Relaxed structures from a DFT study of atomic F adsorbed on Al-terminated NiAl(100)

They can include metastable forms and reference structures, such as a clean host or a free molecule. Learned potentials proposed many of the starting structures, and made any amorphous part.

A slab (Al48FNi36), relaxed in rev-vdW-DF2 with the first 48 atoms held:
85
Lattice="10.3862 0 0 -3.9947 9.5872 0 0 0 22.5" pbc="T T F"
Al 1.997 0.4 6
Al 5.992 1.198 6
Al -0.399 1.997 6
Al 3.595 2.796 6
Al 7.59 3.595 6
Al 1.198 4.394 6
Al 5.193 5.193 6
Al -1.198 5.992 6
Al 2.796 6.791 6
Al 6.791 7.59 6
Al 0.399 8.389 6
Al 4.394 9.188 6
Ni 0 0 7.44
Ni 3.995 0.799 7.44
Ni 7.989 1.598 7.44
Ni 1.598 2.397 7.44
Ni 5.593 3.196 7.44
Ni -0.799 3.995 7.44
Ni 3.196 4.794 7.44
Ni 7.19 5.593 7.44
Ni 0.799 6.392 7.44
Ni 4.794 7.19 7.44
Ni -1.598 7.989 7.44
Ni 2.397 8.788 7.44
Al 1.997 0.4 8.881
Al 5.992 1.198 8.881
Al -0.399 1.997 8.881
Al 3.595 2.796 8.881
Al 7.59 3.595 8.881
Al 1.198 4.394 8.881
Al 5.193 5.193 8.881
Al -1.198 5.992 8.881
Al 2.796 6.791 8.881
Al 6.791 7.59 8.881
Al 0.399 8.389 8.881
Al 4.394 9.188 8.881
Ni 0 0 10.321
Ni 3.995 0.799 10.321
Ni 7.989 1.598 10.321
Ni 1.598 2.397 10.321
Ni 5.593 3.196 10.321
Ni -0.799 3.995 10.321
Ni 3.196 4.794 10.321
Ni 7.19 5.593 10.321
Ni 0.799 6.392 10.321
Ni 4.794 7.19 10.321
Ni -1.598 7.989 10.321
Ni 2.397 8.788 10.321
Al 1.977 0.39 11.777
Al 5.994 1.197 11.786
Al -0.409 1.981 11.775
Al 3.602 2.792 11.761
Al 7.589 3.573 11.776
Al 1.199 4.394 11.753
Al 5.194 5.216 11.777
Al -1.204 5.996 11.761
Al 2.807 6.806 11.776
Al 6.788 7.592 11.787
Al 0.42 8.398 11.777
Al 4.394 9.188 11.787
Ni 1.602 2.409 13.213
Ni -0.788 4.003 13.213
Ni 3.186 4.784 13.214
Ni 0.795 6.378 13.213
Ni 3.951 0.801 13.255
Ni 7.999 1.546 13.337
Ni 5.574 3.235 13.256
Ni 7.211 5.553 13.255
Ni 4.783 7.249 13.346
Ni -1.553 7.985 13.256
Ni 2.449 8.8 13.339
Ni 6.335 9.575 13.345
Al 1.969 0.401 14.613
Al 5.936 1.236 14.596
Al -0.366 2.049 14.6
Al 3.575 2.809 14.615
Al 7.603 3.569 14.616
Al 1.199 4.394 14.619
Al 5.181 5.22 14.612
Al -1.177 5.977 14.615
Al 2.762 6.74 14.6
Al 6.849 7.551 14.593
Al 0.429 8.387 14.616
Al 4.389 9.193 14.796
F 4.381 9.201 16.489

A slab (Al48FNi36), relaxed in rev-vdW-DF2 with the first 48 atoms held:
85
Lattice="10.3862 0 0 -3.9947 9.5872 0 0 0 22.5" pbc="T T F"
Al 1.997 0.4 6
Al 5.992 1.198 6
Al -0.399 1.997 6
Al 3.595 2.796 6
Al 7.59 3.595 6
Al 1.198 4.394 6
Al 5.193 5.193 6
Al -1.198 5.992 6
Al 2.796 6.791 6
Al 6.791 7.59 6
Al 0.399 8.389 6
Al 4.394 9.188 6
Ni 0 0 7.44
Ni 3.995 0.799 7.44
Ni 7.989 1.598 7.44
Ni 1.598 2.397 7.44
Ni 5.593 3.196 7.44
Ni -0.799 3.995 7.44
Ni 3.196 4.794 7.44
Ni 7.19 5.593 7.44
Ni 0.799 6.392 7.44
Ni 4.794 7.19 7.44
Ni -1.598 7.989 7.44
Ni 2.397 8.788 7.44
Al 1.997 0.4 8.881
Al 5.992 1.198 8.881
Al -0.399 1.997 8.881
Al 3.595 2.796 8.881
Al 7.59 3.595 8.881
Al 1.198 4.394 8.881
Al 5.193 5.193 8.881
Al -1.198 5.992 8.881
Al 2.796 6.791 8.881
Al 6.791 7.59 8.881
Al 0.399 8.389 8.881
Al 4.394 9.188 8.881
Ni 0 0 10.321
Ni 3.995 0.799 10.321
Ni 7.989 1.598 10.321
Ni 1.598 2.397 10.321
Ni 5.593 3.196 10.321
Ni -0.799 3.995 10.321
Ni 3.196 4.794 10.321
Ni 7.19 5.593 10.321
Ni 0.799 6.392 10.321
Ni 4.794 7.19 10.321
Ni -1.598 7.989 10.321
Ni 2.397 8.788 10.321
Al 1.988 0.439 11.776
Al 6.002 1.159 11.776
Al -0.384 2.021 11.792
Al 3.602 2.781 11.774
Al 7.63 3.601 11.776
Al 1.192 4.385 11.761
Al 5.21 5.193 11.774
Al -1.215 5.992 11.774
Al 2.802 6.8 11.761
Al 6.75 7.584 11.776
Al 0.393 8.404 11.774
Al 4.379 9.164 11.792
Ni 10.356 0.02 13.244
Ni 8.02 1.578 13.244
Ni 5.665 3.147 13.165
Ni 3.19 4.797 13.178
Ni 0.804 6.388 13.177
Ni -1.67 8.038 13.165
Ni 3.995 0.799 13.304
Ni 7.19 5.592 13.304
Ni 1.634 2.467 13.36
Ni -0.748 4.055 13.361
Ni 4.742 7.129 13.36
Ni 2.36 8.718 13.36
Al 1.975 0.411 14.615
Al 6.015 1.187 14.614
Al -0.392 2.009 14.64
Al 3.684 2.829 14.616
Al 7.609 3.578 14.614
Al 5.197 5.098 14.616
Al -1.203 6.087 14.616
Al 6.772 7.606 14.615
Al 0.31 8.356 14.616
Al 4.386 9.176 14.64
Al 1.247 4.467 14.659
Al 2.747 6.718 14.659
F 1.996 5.592 16.007
